Calculated properties

Compound; System; Theory; Remark; Thermodynamic threshold (T = 0 K) [eV]
gas-phase DEA reaction CH2CN + e⁻ → CHCN + H⁻; parent molecule: cyanomethyl radical; ωB97M-V//ωB97X-D3(BJ); not checked against measurements; 3.63
the gas-phase ion-pair formation e⁻ + Zn(OiPr)2 → Zn(OiPr)⁻ + OiPr⁺ (rearranged) + e⁻; -; r2SCAN-D4//ωB97X-D3(BJ); not checked against measurements; 7.55
gas-phase DI channel e⁻ + TeF3 → 2e⁻ + TeF2⁺ + F; -; ωB97M-V//ωB97X-D3(BJ); not checked against measurements; 12.46
the gas-phase dissociative electron attachment e⁻ + MoO2Cl(NH2) → MoO2(NH2) + Cl⁻; -; PBE0-D3(BJ)//ωB97X-D3(BJ); not checked against measurements; 0.76
the gas-phase dissociative electron attachment e⁻ + Ti(MeCp)I3 → Ti(MeCp)I2 + I⁻; -; B2GP-PLYP-D3(BJ)//ωB97X-D3(BJ); not checked against measurements; -0.10
electron-impact fragmentation of Ga(SiH3)3 gas into the positive ion Ga(SiH3)2⁺ and the negative ion SiH3⁻; -; r2SCAN-D4//ωB97X-D3(BJ); not checked against measurements; 7.75
ionizing electron–Ru(CO)2 collision in the gas phase that yields the Ru(CO) cation, a neutral CO fragment and 2 free electrons; -; B2GP-PLYP-D3(BJ)//ωB97X-D3(BJ); not checked against measurements; 9.77
electron ionization of gaseous AuO with loss of a neutral oxygen atom to leave Au⁺ + 2e⁻; -; CCSD(T)//ωB97X-D3(BJ); "not checked against measurements; includes a large, rough spin-orbit shift"; 11.34
gas-phase dissociative electron attachment e⁻ + Te(vinyl)2 → Te(vinyl)⁻ + C2H3; -; B2GP-PLYP-D3(BJ)//ωB97X-D3(BJ); not checked against measurements; 0.73
gas-phase DEA reaction OsO3F + e⁻ → OsO3 + F⁻; -; ωB97M-V//ωB97X-D3(BJ); not checked against measurements; -0.75
gas-phase dissociative ionization e⁻ + AlMe(NiPr2) → AlMe + NiPr2⁺ (rearranged) + 2 e⁻; -; B2GP-PLYP-D3(BJ)//ωB97X-D3(BJ); not checked against measurements; 7.42
gas-phase dissociative ionization e⁻ + GaH(OMe)2 → GaH(OMe) + OCH3⁺ (rearranged) + 2 e⁻; -; r2SCAN-D4//ωB97X-D3(BJ); not checked against measurements; 11.04
the gas-phase dissociative ionization e⁻ + MoF4 → MoF3⁺ + F + 2 e⁻; -; CCSD(T)//ωB97X-D3(BJ); not checked against measurements; 14.01
gas-phase ion-pair formation e⁻ + HfCpBr → HfBr⁺ + Cp⁻ + e⁻; -; r2SCAN-D4//ωB97X-D3(BJ); "not checked against measurements; a ground state's spin is unsure"; 9.83
reaction SnCl(NH2)2(g) + e⁻ → Sn(NH2)2⁺(g) + Cl⁻(g) + e⁻; -; PBE0-D3(BJ)//ωB97X-D3(BJ); not checked against measurements; 7.01
the gas-phase ion-pair formation e⁻ + MoS3 → MoS2⁺ + S⁻ + e⁻; -; ωB97M-V//ωB97X-D3(BJ); "not checked against measurements; the double hybrid and the other functionals disagree"; 9.98
the gas-phase dissociative ionization e⁻ + CF3Cl → CF3 + Cl⁺ + 2 e⁻; -; PBE0-D3(BJ)//ωB97X-D3(BJ); -; 16.59
gas-phase dissociative ionization e⁻ + Sc(OMe)2 → Sc(OMe)⁺ + OCH3 + 2 e⁻; -; PBE0-D3(BJ)//ωB97X-D3(BJ); not checked against measurements; 10.62
gas-phase dissociative electron attachment e⁻ + NiCl2(OMe2) → NiCl(OMe2) + Cl⁻; -; B2GP-PLYP-D3(BJ)//ωB97X-D3(BJ); not checked against measurements; -0.68
gas-phase dissociative ionization e⁻ + Ru(CO)3(py) → Ru(CO)3 + pyridine⁺ + 2 e⁻; py: pyridine; r2SCAN-D4//ωB97X-D3(BJ); not checked against measurements; 10.53
gas-phase reaction e + Fe(CO)(NO) → CO⁺ + Fe(NO) + 2e; -; CCSD(T)//ωB97X-D3(BJ); "not checked against measurements; some of this molecule's thresholds have a large triples correction; a ground state's spin is unsure"; 15.55
gas-phase DEA reaction HfF(OH)3 + e⁻ → Hf(OH)3 + F⁻; -; CCSD(T)//ωB97X-D3(BJ); not checked against measurements; 3.59
gas-phase ion-pair formation e⁻ + AsH2Et → AsHEt⁺ + H⁻ + e⁻; -; PBE0-D3(BJ)//ωB97X-D3(BJ); not checked against measurements; 10.32
gas-phase dissociative electron attachment e⁻ + PMe2(OtBu) → PMe2⁻ + OtBu; -; ωB97M-V//ωB97X-D3(BJ); not checked against measurements; 3.10
electron-impact ion-pair formation of Cd⁺ and I⁻ from gas-phase CdI; -; B2GP-PLYP-D3(BJ)//ωB97X-D3(BJ); not checked against measurements; 6.92
the gas-phase dissociative electron attachment e⁻ + CCl → C⁻ + Cl; -; r2SCAN-D4//ωB97X-D3(BJ); not checked against measurements; 2.82
gas-phase dissociative ionization e⁻ + SiEt(OMe)3 → Si(OMe)3⁺ + C2H5 + 2 e⁻; -; r2SCAN-D4//ωB97X-D3(BJ); not checked against measurements; 9.80
the gas-phase dissociative ionization e⁻ + GeCl4(NHMe2) → GeCl3(NHMe2) + Cl⁺ + 2 e⁻; -; B2GP-PLYP-D3(BJ)//ωB97X-D3(BJ); not checked against measurements; 16.14
the gas-phase dissociative ionization e⁻ + SiPhCl3 → SiCl3 + Ph⁺ + 2 e⁻; -; PBE0-D3(BJ)//ωB97X-D3(BJ); not checked against measurements; 12.46
gas-phase dissociative ionization e⁻ + Ti(OMe)3(SMe) → Ti(OMe)3⁺ + SMe + 2 e⁻; -; PBE0-D3(BJ)//ωB97X-D3(BJ); not checked against measurements; 9.45
gas-phase DI channel e⁻ + VI3 → 2e⁻ + VI2⁺ + I; -; ωB97M-V//ωB97X-D3(BJ); "not checked against measurements; includes a large, rough spin-orbit shift"; 10.58
reaction SOF4(g) + e⁻ → SF4⁺(g) + O⁻(g) + e⁻; -; PBE0-D3(BJ)//ωB97X-D3(BJ); not checked against measurements; 13.83